Computed values

The band of the O-H stretch of weakly hydrogen-bonded OH bonded to Si (3 modes per cell) at the reacting site before the step O-H* + HfCl4 → O-HfCl3* + HCl on α-quartz SiO2(10-10) with 7.6 vicinal silanols per nm² (1.3 nm² cell) was studied in rev-vdW-DF2 (remark: such values missed their lab check in r2SCAN+rVV10), where its intensity-weighted average harmonic wavenumber equals 3468 1/cm. Within rev-vdW-DF2, the band of the antisymmetric deformation of CH3 bonded to Ru and Si (mixed with the antisymmetric deformation of CH3 bonded to Si; the higher in wavenumber of 2 such; 2 modes per cell) at the reacting site before the step SiMe3* → SiMe2* + Me* (earlier: SiMe3(NMe2) dissociates at its bond to NMe2) on bare Ru(0001) (1.0 nm² cell) (remark: such values missed their lab check in r2SCAN+rVV10) is found to have an intensity-weighted average harmonic wavenumber of 1388 1/cm. Within r²SCAN+rVV10, the band of the rock of NH2 bonded to Si (the 2nd highest in wavenumber of 3 such; one mode per cell) at the reacting site after the step N-HfCl(NH2)2* + NH3 → N-Hf(NH2)3* + HCl (earlier: HfCl4 binds at N-H and loses Cl as HCl, then NH3 replaces the grafted group's Cl with NH2, releasing HCl (twice)) on β-Si3N4(0001) with 6.0 NH2/nm² and 6.0 NH/nm² (1.5 nm² surface cell) (remark: such values missed their lab check in r2SCAN+rVV10; the product may have lower forms) is found to have a harmonic frequency of 924 1/cm. Within PBEsol, the band of the bend of CH bonded to two C and Ru (the 4th highest in wavenumber of 4 such; 6 modes per cell) at the reacting site after the step O-H* + Ru(EtCp)(dmpd) → O-Ru(EtCp)* + Hdmpd (dmpd = 2,4-dimethylpentadienyl) on hydroxyl-terminated monoclinic HfO2(-111) with 2.3 terminal and 2.3 bridged OH per nm² (1.3 nm² surface cell) (remark: such values missed their lab check in r2SCAN+rVV10; the product may have lower forms) is found to have an intensity-weighted average harmonic wavenumber of 842 1/cm. Within r²SCAN+rVV10, a gain peak (mostly the O-H stretch of hydrogen-bonded OH bonded to Ga) in the infrared difference spectrum (after less before, reacting groups only, field normal to the surface, 20 cm-1 line width) of the step O-H* + Si(OEt)4 → O-Si(OEt)3* + EtOH on amorphous InGaZnO4 with 6.9 OH/nm² (1.2 nm² surface cell) (remark: such values missed their lab check in r2SCAN+rVV10; one small patch, and a learned potential made the glass; the product may have lower forms) is found to have a harmonic frequency of 3636 1/cm. A Hf_Al-H_i pair in theta-aluminum(III) oxide (charge -2, Cs symmetry, local vibrational mode: the highest of 3) was studied in HSE06 at r²SCAN's lattice, where its harmonic vibrational frequency (100-site supercell, single k-point) equals 1697 1/cm. The band of the bend of NH bonded to Al and Hf (mixed with the antisymmetric Al-N stretch of NH bonded to three Al; the lower in wavenumber of 2 such; one mode per cell) at the reacting site after the step N-H* + Hf(NEtMe)4 → N-Hf(NEtMe)3* + HNEtMe on AlN(10-10) with all Al on-top sites singly occupied by NH2 and all N on-top sites by H (0.9 nm² surface cell) was studied in rev-vdW-DF2 (remark: the product may have lower forms), where its harmonic frequency equals 676 1/cm. Within r2SCAN, B on Ga's site next to In on Ga's site in wurtzite GaN [P63mc] (charge 0, C1 symmetry, local vibrational mode: the 2nd highest of 7 found about its light atoms) (remark: the defect has a further local mode, which wasn't calculated; may lie within the host's longitudinal optical band) is found to have a harmonic vibrational frequency of 762 1/cm and a harmonic local-mode frequency with boron-10 substituted for the defect's boron-11 atom of 776 1/cm. Within PBEsol, the band of the Ge-Cl stretch of Cl bonded to Ge (one mode per cell) at the reacting site before the step MoO2Cl* → MoO2* + Cl* (earlier: MoO2Cl2 dissociates at its bond to Cl) on clean p(2×2)-reconstructed Ge(100) surface with asymmetric dimers (1.3 nm² surface cell) is found to have a harmonic frequency of 367 1/cm. Within r2SCAN, a Si_La-Sr_La pair in hexagonal lanthanum sesquioxide [P-3m1, no. 164] (charge 0, C1 but nearly Cs symmetry, local vibrational mode: the highest of 4, mainly a stretch of O-Si) (remark: its lab check passed, but had no case like this) is found to have a harmonic vibrational frequency of 863 1/cm, a harmonic LVM frequency ω with ³⁰Si instead of ²⁸Si as the defect Si atom of 849 1/cm and a ¹⁸O-labelled mode wavenumber in the harmonic approximation (label replacing one ¹⁶O at 1.65 Å from the Si of the defect) of 846 1/cm. Within r2SCAN, a N_S-O_S pair in 2H-moly disulfide [P6_3/mmc, no. 194] (2H polytype, at the measured lattice, charge -1, C3v symmetry, local vibrational mode: the 3rd highest of 3, shared by the defect's N and O) is found to have a harmonic vibrational frequency of 532 1/cm, a localised-mode wavenumber in the harmonic approximation for ¹⁵N rather than ¹⁴N on the defect's N site of 527 1/cm and a harmonic frequency ω with the defect oxygen atom labeled as ¹⁸O instead of ¹⁶O of 519 1/cm.